bare Nb(110), etch step HCl(g) → Cl (on 3 Nb) + H (on 3 Nb) (HCl breaking its H-Cl bond), 1.23 nm² cell
functional: r2SCAN+rVV10
remark: not checked against measurements; no saddle was found
activation barrier (from the start of the path): 0.00 eV

clean ruthenium (0001) surface, tricarbonyl(trimethylenemethane)ruthenium adsorbed on a full inhibitor layer of pyridine (bound by pyridine → pyridine*; 2.5 per nm²), supercell area of 1.57 nm²
functional: r2SCAN+rVV10
shortest distance from the molecule's H to an inhibitor's N: 2.50 Å
height of the precursor's Ru above the undisturbed layer's top heavy atom: 3.5 Å
net Bader charge of the adsorbed molecule: -0.01 e

the gas-phase addition MoOCl4 + CH3OH → Mo(CH3O)(OH)Cl4
functional: ωB97X-D3(BJ) (ωB97X-V for some structures)
activation entropy at 298 K and 1 bar (from separated reactants, singlet path): -168.2 J/(mol K)
zero-point contribution to the activation enthalpy (from separated reactants, singlet path): -4.9 kJ/mol

silicon dangling bond with three silicon neighbors after chlorine addition, close to the interface of HfO₂ with Si(001), 0.6 Å into the silicon from its upper (001) interface with HfO₂ (interface 1)
functional: HSE06
remark: one site in one model; a nearby site is lower; a lower state of another sort isn't counted; the site was built around H, so may be tight; a lower structure may be missing; not checked against measurements
binding energy (positive if bound) relative to a free Cl atom (Fermi level at the VBM of Si): 2.99 eV